DFT results

DFT (PBEsol) run on ClMg2P (space group P-6m2) finished: volume = 22.4 Å3/atom
AM05 run on HMoV (space group Cm) finished: lowest q = 0 optical phonon frequency ν_opt (minus sign if imaginary) = 166.6 cm-1
DFT (PBEsol) run on AsHgK2 (space group P63/mmc), (10-10) surface plane, 9.0 Å film finished: specific surface energy = 0.09 J/m2
HSE06@PBE run on O2Si, (100) thin film, about 8 Å thick finished: computed Eg^dir = 6.512 eV
PET-OMat-S (machine-learned potential) run on CoCuSi4 (space group R-3m), (11-20) surface, 5.8 Å film finished: specific surface energy = 1.21 J/m2
GLLB-SC run on As2Se3 (space group C2/m), nanosheet, 2 layers finished: computed VBM–CBM gap = 1.32 eV [expt.: bulk As2Se3 (amorphous): optical gap = 1.76 eV (Tauc plot)]
SevenNet-l3i5 (machine-learned potential) run on PtNiGe2 (space group Pmn21), (100) surface, 5.4 Å film finished: specific surface energy = 1.03 J/m2
AM05 run on In3O6Sc (space group R3) (remark: doubtful: it includes the strain energy of another functional's geometry) finished: E_form = -2.03 eV/atom
DFT-LDA run on In2SeTe (space group P63mc), tin substitutional on indium (next to 1 In and 3 Te), 1 in 16 (remark: doubtful: it includes the strain energy of another functional's geometry) finished: substitution energy E_sub = 0.83 eV
revPBE run on Ti2C (space group C2/m), B substituting for C, 1 in 12 finished: density of states within about 0.4 eV of the Fermi energy = 0.634 states/eV per atom
DFT-LDA run on GaInN2 (space group P3m1), neutral nitrogen vacancy (next to 3 Ga and 1 In), 36-atom cell, from the pure elements (remark: doubtful: it includes the strain energy of another functional's geometry) finished: defect formation energy = 3.41 eV
DFT (PBEsol) run on ILiO3 (space group P3), tungsten substitutional on iodine, 1 in 6 finished: total spin magnetic moment of the cell = 0.993 μ_B, maximum local spin moment = 0.168 μ_B
DFT (PBE) run on GeSiCSn (space group R3m), (11-20) surface, 3.8 Å film finished: IP = 4.86 eV
PBE+D3(BJ) run on SSeSn (space group P2/m), nanosheet, 1 layer finished: mean nearest-neighbour (NN) spacing = 2.635 angstrom, separation of the outermost nuclei along the surface normal = 3.263 angstrom, cell parameter a = 3.748 angstrom, length of lattice vector b = 6.474 angstrom
DFT (PBE) run on CdHg2S4Zn (space group Cm), (010) surface plane, 4.1 Å film finished: computed Eg^dir = 1.696 eV
DFT (PBE) run on RuNiGe2 (space group P21), (100) surface, 14.3 Å film finished: work function φ = 4.41 eV